formula	case	theory	remark	defect level (+2/+1) above EV of a-La2O3 [eV]
vacant O site near the boundary between non-crystalline La2O3 and non-crystalline SiO2	1.6 Å into the a-SiO2 from interface 1	DFT (r2SCAN)	one site in one model; a metastable level in HSE06; the defect moves or rebonds away from this site; a nearby site is lower; a lower state of another sort isn't counted; the same calculation in HSE06 missed its lab check	3.70